Simulation summary

WC run on Rb2TiF5 in P4/mmm, Ru substituting for Ti, 1 in 4 finished: substitution energy = 6.42 eV
PBEsol run on Hf3Ge2 in P4/mbm, Cr substituting for Ge, site fraction 1/12 finished: substitution energy = 2.85 eV
TPSS run on Ta2TiZrN4 in Pmm2, Nb substituting for Zr, (001) biaxial strain ε_∥ = -1% (ordered-cell indexing), 1 of 4 sublattice sites (remark: doubtful: it includes the strain energy of another functional's geometry) finished: substitution energy = 0.95 eV
HSE06 run on Sn2Pb3MgS6 in P3m1, Ag substituting for Pb (site 1 of 3), site fraction 1/9 (remark: doubtful: it includes the strain energy of another functional's geometry) finished: substitution energy = 1.14 eV
PET-OMat-S+D3(BJ) (machine-learned potential) run on potassium trithiotellurite (K2TeS3) in P21/c, Se substituting for Te, site fraction 1/4 finished: substitution energy = 0.60 eV
r²SCAN run on Zn2NiO4 in Imma, Cd substituting for Zn (6-fold site), site fraction 1/8 finished: substitution energy = 1.69 eV
PBEsol run on TaMo2 in P-3m1, Mn substituting for Mo (next to 2 Mo and 6 Ta), 1 in 24 finished: substitution energy = 0.29 eV
PBEsol run on Pb8S6SeTe in P2/m, Sn substituting for Pb (site 3 of 4), site fraction 1/16 finished: substitution energy = 0.22 eV